Calculated properties

According to ωB97X-D3(BJ), gaseous Ru(allyl)(CO)2 (name: (allyl)dicarbonylruthenium) has a shortest centre–ligand Ru–C bond distance of 1.904 Å, a longest center-to-ligand Ru–C distance of 2.211 Å, a C–Ru–C angle of 97 deg and a C-Ru-allyl angle of 132 degrees.

At the HSE06 ΔSCF on r2SCAN geometries level, the C_O-C_O complex in ordered Hf0.5Zr0.5O2 (Pc) (polar orthorhombic phase, Hf and Zr in alternate (001) planes, charge +2, on the O site with 2 Hf at 2.04 to 2.13 Å and 1 Zr at 2.17 Å and the O site with 2 Hf at 2.04 to 2.14 Å and 1 Zr at 2.17 Å, atom: C with 1 C at 1.25 Å, 2 Hf at 2.31 to 2.39 Å and 1 Zr at 2.60 Å, part of the defect) (remark: such values missed their lab check) shows a ΔE_B(C 1s) relative to C_O (q = -2) of 4.88 eV.